DFT results

vdW-DF3-opt2 predicts that a (110) slab of SrBiF5 in C2/c, #15 (8.4 Å film) has an ionization potential of 7.31 eV. PET-MAD-S 1.6 (machine-learned potential) gives Li2RaGeTe2Se2 in Fmm2, #42 a bulk modulus of 28 GPa. HSE06 gives Ba2AgCu in R3m a calculated band gap of 0.00 eV. PBEsol predicts that K2In3 in I4/mmm, #139 has a density of 4.028 g/cm³, a mean distance to the nearest neighbour of 3.120 Å, a lattice constant a of 6.783 Å, a lattice constant c of 15.15 Å and a mean distance from K to its 12 nearest neighbours of 3.913 Å.